Calculated properties

Task: estimate the r²SCAN result for Ca1 F6 Mg1 Na2 (P21/c, No. 14).
Answer: volume 12.6 A^3/atom

Task: estimate the r²SCAN+rVV10 result for Ag1 Br6 Ca1 Rb2 (P4/mmm, No. 123).
Answer: volume 33.1 A^3/atom

Q: What does r²SCAN give for Ag1 Li1 S1 (Cmme, No. 67)?
A: The volume is 19.0 A^3/atom.

Q: What does r²SCAN give for Mn4 Ti1 V3 (Pmmm, No. 47)?
A: The volume is 13.2 A^3/atom.